formula & space group & method & volumetric mass density [g/cm3] & E$_{compound}$ − E$_{competing}$ phases [meV/atom] & cohesive energy of the solid [eV per atom] \\
\hline
HgSeS$_{2}$ & P$\bar{4}$2$_{1}$m, No. 113 & r2SCAN+rVV10 & 4.86 & 170 & 2.33 \\